When an O atom (bonded to 1 Ga and 2 Zn; 3.99 Å from the defect) at interstitial H (charge +1; as a hydroxyl; nearest metals Zn at 2.4 Å, Zn at 2.4 Å, Zn at 2.6 Å, Ga at 2.8 Å and Zn at 2.8 Å) in amorphous InGaZnO_x (In/Ga/Zn molar ratio 1/3/6) is calculated with r²SCAN (remark: not checked against measurements; a learned potential made the glass; includes a lasting rearrangement of the glass; without the cell's charged background, about 0.2 eV higher per unit of positive charge; with the core hole its sign may differ), the initial-state chemical shift of the O 1s binding energy from its mean in the defect-free film is -0.15 eV and the initial-state contribution to the O 1s binding energy shift, referenced to the same atom with no defect present is 0.11 eV.
We ran harmonic transition-state theory on rev-vdW-DF2 on the reaction Sc(Me-amd)Cp2* + H* → Sc(Me-amd)(Cp)* + CpH* on Al/Sc-terminated Al3Sc(111) precovered with 6.9 H per nm² (2.03 nm² cell, Me-amd: N,N'-dimethylacetamidinate) (remark: this method missed its lab check on clean surfaces' barriers; the layer rearranges into a higher form than its reference, and a lower one may exist; the search may have missed a lower arrangement of the layer; the barrier may be too low, as DFT didn't follow the whole path; DFT didn't follow the whole path; the saddle is mainly another motion than the bond's breaking; may be too fast, as any rise to the separated fragments isn't counted) and found that its log₁₀(k1/s⁻¹), forward step, per site with θ = 1 for each adsorbed reactant, T = 200 °C is -4.2, its log₁₀(k1/s⁻¹), forward step, per site with θ = 1 for each adsorbed reactant, T = 300 °C is -1.2 and its log₁₀(k1/s⁻¹), forward step, per site with θ = 1 for each adsorbed reactant, T = 400 °C is 0.9.
We ran r2SCAN+rVV10 on the reaction O-Ti(OiPr)3* + H2O → O-Ti(OH)(OiPr)2* + iPrOH (co-reactant's ligand exchange; following O-H* + Ti(OiPr)4 → O-Ti(OiPr)3* + iPrOH; the grafted Ti is bonded to two O and one OH of the surface) on hydroxylated m-ZrO2(001) with 7.5 bridging OH per nm² (computational cell spanning 1.07 nm^2) (remark: not checked against measurements) and found that its reactant adsorption energy (negative if bound) is -0.99 eV, its overall reaction energy ΔE (isolated reactants → isolated products) is 0.30 eV, its energy of the adsorbed products relative to the separated reactants, prior to desorption is -0.78 eV and its E_des of the gas-phase product is 1.08 eV.
When oxygen vacancy near the HfO2/Si(001) interface (1.1 Å into the amorphous HfO2 from interface 1, the upper (001) face of Si against HfO2, total charge +2, reaction: H in the O vacancy + H on a nearby anion → the vacancy + H2) is calculated with r2SCAN + transition-state theory with a kT/h prefactor (remark: one path at one site in one model; the H2 is bound to the site; not checked against measurements), the log10 of the ZPE-corrected forward rate constant in s⁻¹ at 125 °C is -19.9 and the log10 of the ZPE-corrected forward rate constant in s⁻¹ at 400 °C is -6.3.
We ran r2SCAN on HSE06 geometries on Se_Si-Au_Si in diamond cubic elemental silicon (charge 0, spin 1/2, about Cs symmetry, nucleus: Si with 4 Si at 2.32 to 2.36 Å, 3.84 Å from the atom with the most spin, mean of 2 alike) (remark: sensitive to the k-mesh) and found that its spin density integrated over the atom's Voronoi cell is 0.020 electrons.
When N_O-Al_La in A-type lanthanum sesquioxide (charge +2, spin 1/2, on the O site with 4 La at a mean 2.39 Å, about C1 symmetry, nucleus: La with 7 O at 2.32 to 2.78 Å, 3.54 Å from the atom with the most spin) is calculated with HSE (remark: the isotropic part lacks core polarization), the A_iso(¹³⁹La) is 9.72 MHz and the b(¹³⁹La) (A∥ = a_iso + 2b) is 3.63 MHz.
When antipolar o-HfO2 (Pbca) with 12.5% of cation sites occupied by Sc and 6.25% by Mo (stress-free, Hf26Sc4Mo2O64 SQS supercell, one configuration) is calculated with HSE06 on r2SCAN+rVV10 geometries (remark: not checked against measurements), the total energy difference with respect to the polar Pca2_1 polymorph is 0.9 meV per formula unit.
We ran HSE06 on r2SCAN geometries on a Zn atom (bonded to 4 O; 3.53 Å from the defect) at an O vacancy (charge 0; the missing O was bonded to 1 Ga and 3 Zn; nearest metals Ga at 1.5 Å, Zn at 1.6 Å, Zn at 2.7 Å, Zn at 2.8 Å and Zn at 3.1 Å) in amorphous Ga-Zn oxide (Ga:Zn = 1:5) (remark: such values missed their lab check; a learned potential made the glass) and found that its ⁶⁷Zn NQCC (C_Q) is 21.4 MHz.
We ran RPBE on r2SCAN geometries on Si migration by the vacancy mechanism in RhSi in Pnma (self-diffusion, axes b < a < c) (remark: not checked against measurements; a lower path may be missing; activation energies built on it missed their lab check) and found that its activation energy for migration in the [010] direction is 1.11 eV and its upper bound on the barrier to 3D long-range migration, Em is 1.56 eV.
We ran ωB97M-V/C-PCM//B3LYP-D4 on the aqueous cleavage of the Si-N bond of SiCl(OH)2-NHSiH3 (a cluster model of nitride with leftover Cl) by H2PO4⁻ (plus 3 explicit H2O, etchant conc. 1 M, proceeding associatively) (remark: this method missed its lab check; ωB97M-V's Si-N barriers are far below those from measured etch rates) and found that its activation free energy at 25 °C (largest rise from the reactants or any earlier minimum) is 34.1 kJ/mol and its log10 of the pseudo-first-order Eyring rate constant per bond in s⁻¹ at 25 °C and 1 mol/L etchant is 6.8.
When an orthorhombic (Pca2_1) Hf0.5Zr0.5O2(001) ferroelectric capacitor with W(110) electrodes at zero bias (8 cation planes thick, ordered alloy, bcc W strained to fit the film, abrupt single-domain model, polarization counted from cubic fluorite, with V in place of all the outermost cations and 1/2 O added for each outermost cation at its top interface) is calculated with PBEsol on r2SCAN+rVV10 geometries (remark: not checked against measurements; sensitive to spin), the ferroelectric modulation of the two-interface mean electron barrier (P↑ minus P↓) is 0.02 eV.
When Li_i-C_O in monoclinic hafnium(IV) oxide in P21/c (charge 0, spin 1/2, on the O site with 4 Hf at a mean 2.20 Å, about C1 symmetry, nucleus: C with 1 Li at 2.09 Å and 4 Hf at 2.17 to 2.31 Å, part of the defect and with the most spin) is calculated with HSE, the isotropic HFCC for ¹³C is 30.2 MHz, the axial component b of the carbon-13 hyperfine tensor (A∥ = a + 2b) is 58.4 MHz, the spin density integrated over the atom's Voronoi cell is 0.696 electrons, the PAW-sphere s spin population of the atom is 0.016 electrons and the local p-channel spin population (PAW-sphere projection) is 0.333 electrons.